Simulation summary

Within PBE0-D3(BJ)/SMD//B3LYP-D4, aqueous-phase scission of the germanium–oxygen bond in Ge(OH)3-OGe(OH)3 (a molecular model for GeO2) by H2SO4 (microsolvated by 3 additional H2O, c(preassociated etchant) = 1 mol/L, associative path) (remark: this method missed its lab check; in ωB97M-V/SMD it lies below a neighboring minimum, so is no barrier from that side) is found to have a G_rel of the 2nd TS (H transfer, 25 °C, reference: reactants at infinite separation) of 32.6 kJ mol⁻¹, a Gibbs free energy of TS3 (H transfer) relative to the separated reactants at 25 °C of 31.3 kJ mol⁻¹ and a G(TS4) − G(separated reactants) for Ge-O cleavage at 25 °C of 32.8 kJ mol⁻¹.
Within DFT-r2SCAN, an O atom (bonded to 3 In at 2.06 to 2.08 Å) in amorphous In2O3 (defect-free, melt-quenched sample 2) (remark: such values missed their lab check; a learned potential made the glass) is found to have a ¹⁷O quadrupole coupling C_Q (eQV_zz/h) of 5.04 MHz and an asymmetry parameter of the nuclear quadrupole interaction of 0.66.